Computed values

Q: What does r²SCAN give for an O atom (bonded to 1 Ga and 2 Zn at 1.80 to 1.96 Å) in amorphous InGaZnO4 of low density (4.75 g/cm³) (defect-free, quenched sample 2) (remark: such values missed their lab check; a learned potential made the glass)?
A: The ¹⁷O NMR quadrupolar coupling parameter C_Q is 4.44 MHz and the asymmetry parameter η of the electric field gradient tensor is 0.78.